First-principles data

rutile cell of 8 TiO2 formula units with 2 Ti replaced with Al and 1 O atom removed, lowest-energy configuration found, (101) film under +1% biaxial strain, space group P1, ideal rutile axes
functional: PBEsol on r2SCAN+rVV10 geometries
remark: not checked against measurements
site-averaged aa component of the Al Born effective charge tensor: 3.44 e
avg. Al Born effective charge (BEC, bb component): 3.46 e
mean aluminum Born dynamical charge along c: 3.52 e
site-averaged aa component of the Ti Born effective charge tensor: 5.09 e
avg. Ti Born effective charge (BEC, bb component): 5.11 e
mean titanium Born dynamical charge along c: 6.37 e

methylated a-SiO2 slab modeling SiOCH, bearing 2.8 Si-CH3 groups and 1.4 OH groups per nm², reaction Ru(PhEt)(Et-chd) → Ru(PhEt)* + Et-chd (Ru(PhEt)(Et-chd) = (1-ethyl-1,4-cyclohexadiene)(ethylbenzene)ruthenium) at a full inhibitor layer of butylphosphonic acid (bound by BuPO3H2 + OH* → PC4H10O3* + H2O; 0.7 per nm²), 1.45 nm² surface unit cell
functional: rev-vdW-DF2//r2SCAN+rVV10
remark: not checked against measurements; one patch of a glass that a learned potential made; the slab may have a lower form
energy of the separated products relative to the separated reactants: 3.35 eV

gaseous PhCOOH, name: benzoic acid
functional: r2SCAN-D4//ωB97X-D3(BJ)
remark: this method's mean absolute error is over its lab check's limit
vertical ionization energy: 9.36 eV
adiabatic electron affinity (EA_a): 0.35 eV

otherwise H-terminated Si(001)-(2×1), reaction F* + H* → HF(g) (recombinative desorption) at the two atoms of one dimer (Si-F and Ge-H), 2.36 nm² surface cell
functional: HSE06-D3(BJ)//r2SCAN+rVV10
remark: its k-points omit Γ, so the gap may be too wide
lowest unoccupied orbital energy of the slab on the vacuum scale after the step, once any gaseous product has left: -3.84 eV